compound & space group & system & theory & remark & result & observed \\
\hline
HgCdSe2 & Cm & - & DFT (PBEsol) & - & volume 28.5 Å³/atom & - \\
K2Li2HfTe4 & C222 & - & DFT (PBEsol) & - & bulk modulus 14 GPa & - \\
V2Ir3In & P4/mmm & - & vdW-DF2 & - & lowest optical phonon at the zone centre (negative if imaginary) 45.30 cm⁻¹ & - \\
AlGaO2Cl2 & Pmm2 & - & rVV10 & - & calculated band gap 3.69 eV & - \\
Sr2SH2 & I4/mmm & - & r2SCAN meta-GGA & - & static dielectric constant 12.5 & - \\
Rb2LiRhBr6 & P-3m1 & +1% uniaxial strain along [11-20] & r2SCAN meta-GGA & - & mean transverse strain -0.204 % & - \\
Hf2GeN & P6_3/mmc & - & PET-OMat-S (machine-learned potential) & without LO-TO splitting & highest zone-center phonon frequency 510 cm-1 & - \\
GeTiO4 & Cc & - & HSE06 hybrid DFT & without LO-TO splitting & highest zone-center phonon frequency 1048 cm-1 & - \\
Sb2O5 & Fdd2 & -1% biaxial strain in the (001) plane & DFT (PBEsol) & - & static dielectric constant 10.0 & Sb2O5 (phase not stated): static permittivity = 20 (anodic passive film on the metal) \\
WMnIrRh & I-4m2 & - & r2SCAN meta-GGA & not the ground state & net magnetic moment 0.86 μB/atom & - \\
PdSnS4 & C2/m & - & HISS+SOC & - & calculated band gap 1.35 eV & - \\
VFeF6 & R-3 & under biaxial strain of +2% in the (0001) plane & MACE-MPA-0 (machine-learned potential) & doubtful: the cell's symmetry or starting geometry may have kept it from a lower structure & lowest optical phonon at the zone centre (negative if imaginary) -34.44 cm⁻¹ & - \\
ScTa3Zr2 & P-62m & - & SevenNet-l3i5 (machine-learned potential) & - & volume 20.8 Å³/atom & - \\
Mg5S4Te & I-4 & - & r2SCAN meta-GGA & - & static dielectric constant 6.7 & - \\
LaAuIn2Si & Imm2 & - & DFT-LDA & - & density of states within about 0.2 eV of the Fermi level 0.306 states/eV per atom & - \\
Pb5Se4Te & C2/m & +0.75% uniaxial strain along [001] & SevenNet-0 (machine-learned potential) & without LO-TO splitting & highest zone-center phonon frequency 122 cm-1 & - \\